Crystal  System  Method  Remark  Shortest Ru-Ru bond distance [Å]  Longest Ru–Ru bond [Å]  Surface–adsorbate Ru–C bond length [Å]  Surface–adsorbate Ru–Co bond length [Å]
bare Ru(0001)  surface Ru atom (bonded to 9 Ru, and to C and Co of the adsorbate; 0.1 Å above the adsorbate-free surface's top heavy atom; one of 2 alike) beside intact adsorbed CoCp(CO)2, coverage 0.99 per nm²  r2SCAN+rVV10  at best metastable, as a reacted form is lower  2.61  2.79  2.11  2.62